| crystal | space group | functional | remark | formation enthalpy [eV atom⁻¹] |
|---|---|---|---|---|
| SrRu₂P₂ | I4/mmm, No. 139 | PBEsol | - | -0.96 |
| NbRuN | P4/nmm | vdW-DF | doubtful: it includes the strain energy of another functional's geometry | -0.70 |